First-principles data

MGGAC predicts that Au$_3$Hf$_2$ [P4/nmm] has a calculated band gap of 0.0 eV.

HISS gives the (1 1 0) face of Cu$_5$Ni$_4$Co [C2/m] (thickness t = 10.1 Å) a calculated band gap of 0.0 eV.

HSE06+D3 gives SbSeCl [R-3m] a calculated band gap of 1.4 eV.

HSE06 predicts that the (1 0 0) face of ordered In$_{0.75}$Al$_{0.25}$Sb [C2/m] (thickness t = 7.0 Å) has a calculated band gap of 0.0 eV.